[rMGGAC] HfPt₂S₆ in C2/m: calculated band gap = 1.6 eV
[HSE] AgHgBi2As2 in Pm: calculated band gap = 0.0 eV
[HSE] InNbO₄ in F-43m: calculated band gap = 6.0 eV
[LDA] V2O in P-3m1: calculated band gap = 0.0 eV
[optPBE-vdW] 2H-SnS₂, uniaxial strain ∥ [1-100]: -3%, transverse dimensions constant: calculated band gap = 1.2 eV; vs expt.: unstrained SnS2 (hexagonal, P-3m1): band gap = 2.3 eV
[HSE06+D3(BJ)] tetradymite-type Hf₂PTe₂: calculated band gap = 0.0 eV
[HSE03] Si₃C in R3m, at p = 7.5 GPa: calculated band gap = 0.0 eV
[HSE] Cd₂ZnS₃ in P6₃mc: calculated band gap = 2.4 eV
[optB86b-vdW] Pb₃CdSTe₃ in Amm2, lattice fixed to that of Pb₃ZnSTe₃: calculated band gap = 0.5 eV
[HSE] Be₂Cd₂STe₃ in P-4m2, lattice fixed to that of Be₂Zn₂STe₃: calculated band gap = 1.8 eV
[HSE] L21 TaFe₂Al: calculated band gap = 1.8 eV
[GGA-PBEsol] SrCaMgP2 in Cmc21: calculated band gap = 1.0 eV
[GGA-PBEsol] Tl₃SbSe₃ in R3m: calculated band gap = 0.8 eV
[M05-2X] NaAgF6 in R-3, +2% uniaxial strain along [1-100], other dimensions held: calculated band gap = 7.3 eV
[ωB97X] Al₃BP₃As in Pmm2: calculated band gap = 5.9 eV
[LDA] Zr₂PbGeS₆Se₂ in Cm: calculated band gap = 0.4 eV
[HSE] K₆Zn₃O in C2/m: calculated band gap = 0.0 eV
[LDA] Ti2TaIn in P4/mmm: calculated band gap = 0.0 eV
[DD-RSH-CAM] Rb₂K₂AuICl₂ in P2/m: calculated band gap = 4.6 eV
[HSE] ZnMg₃S₃Se in R3m, (11-20) in-plane biaxial strain of +1.5%, no out-of-plane cell relaxation: calculated band gap = 3.1 eV
[HSE] NaSr2AcTe2Se2 in P2/m, +1% uniaxial strain along [010]: calculated band gap = 2.1 eV
[r2SCAN0] Ga3P2As in P3m1, -1.5% biaxial strain in the (0001) plane: calculated band gap = 2.8 eV
[DD-r2SCANH] Mg₂ZnO₃ in Cc, (001)-plane biaxial strain: -2.4%: calculated band gap = 6.0 eV
[HSE12s+SOC] W₆PtAg in Pm-3: calculated band gap = 0.0 eV